Computed values

Calculations on ordered BeGe$_{0.5}$Si$_{0.5}$As$_2$ in Pc, #7 with r2SCAN+rVV10 yield a formation energy from the elements of -0.26 eV/atom.
Calculations on Sr9Bi2Te6 in P-4m2 with r2SCAN+rVV10 yield a formation energy from the elements of -1.73 eV/atom.
Calculations on bixbyite Nd$_2$O$_3$ with HSE06 yield a formation energy from the elements of -3.46 eV/atom. In the lab, Nd2O3 (P-3m1) shows a formation enthalpy of -442 kcal/mol (298 K).
Calculations on magnesium tungsten oxide (Mg$_3$WO$_6$) in Pc, #7 with r2SCANh yield a formation energy from the elements of -2.72 eV/atom.
Calculations on Nb$_6$Ni$_{16}$Ge$_3$As$_4$ in R$\bar{3}$m, #166 with r2SCAN yield a formation energy from the elements of -0.34 eV/atom.
With r2SCAN+rVV10, we obtain for samarium iodide (SmI$_3$) in Cmcm, #63 a formation energy from the elements of -1.64 eV/atom. When SmI3 (R-3) is measured, the formation enthalpy is -648 kJ/mol, or -1.68 eV/atom (298 K).
Calculations on cubic NbC with r2SCAN+rVV10 yield a formation energy from the elements of -0.67 eV/atom. Experimentally, it has a formation enthalpy of -138.9 kJ/mol, or -0.7198 eV/atom (298 K).
Calculations on zinc beryllium telluride (ZnBe$_2$Te$_3$) in Cc, #9 with r2SCAN yield a formation energy from the elements of -0.49 eV/atom.
Calculations on lead oxide (Pb$_2$O$_3$) in R$\bar{3}$, #148 with r2SCANh yield a formation energy from the elements of -1.04 eV/atom. Measurements on Pb2O3 (P21/c) find a formation enthalpy of -491.7 kJ/mol (298 K).
With r2SCAN, we obtain for strontium ruthenium oxide (SrRuO$_3$) in R$\bar{3}$, #148 a formation energy from the elements of -1.92 eV/atom.
With r2SCAN, we obtain for strontium iridium arsenide (SrIr$_2$As$_2$) in I4/mmm, #139 a formation energy from the elements of -0.70 eV/atom.
Calculations on In15GaO24 in R-3 with r2SCAN yield a formation energy from the elements of -1.86 eV/atom.
Calculations on the Ta-Nb-Sn compound Ta$_{14}$NbSn in Cmmm, #65 with r2SCAN yield a formation energy from the elements of -0.02 eV/atom.
With r2SCAN, we obtain for barium tungsten oxide (Ba$_3$WO$_6$) in P2$_1$/c, #14 a formation energy from the elements of -2.91 eV/atom.
With r2SCAN, we obtain for Cu2VO4 in I41/amd a formation energy from the elements of -1.60 eV/atom.
With r2SCAN, we obtain for Si$_2$PNCl$_2$ in P3, #143 a formation energy from the elements of -0.88 eV/atom.
Calculations on Mo3NiGe4 in R3 with PBEsol yield a formation energy from the elements of -0.17 eV/atom.
Calculations on thallium barium fluoride (TlBaF$_5$) in R$\bar{3}$, #148 with r2SCAN yield a formation energy from the elements of -2.97 eV/atom.
Calculations on the Ta-Co-Au compound Ta$_3$Co$_2$Au$_3$ in P2/m, #10 with r2SCAN yield a formation energy from the elements of -0.04 eV/atom.
Calculations on vanadium fluoride (VF$_4$) in P2$_1$/c, #14 with r2SCAN+rVV10 yield a formation energy from the elements of -3.13 eV/atom. Measurements on VF4 (P21/c) find a formation enthalpy of -1340 kJ/mol.
Calculations on Pt$_8$AsTe$_7$ in R3m, #160 with r2SCAN yield a formation energy from the elements of -0.36 eV/atom.
With HSE06, we obtain for silver sulfide (Ag$_2$S) in P2$_1$2$_1$2$_1$, #19 a formation energy from the elements of -0.11 eV/atom. Experimentally, Ag2S (α, orthorhombic, P21/c) has a formation enthalpy of -32.6 kJ/mol (298 K).
Calculations on MnIrGa2 in I4/mmm with r2SCAN yield a formation energy from the elements of -0.39 eV/atom.
Calculations on lead lutetium yttrium oxide (PbLu$_5$Y$_6$O$_{18}$) in Pm, #6 with r2SCAN yield a formation energy from the elements of -3.56 eV/atom.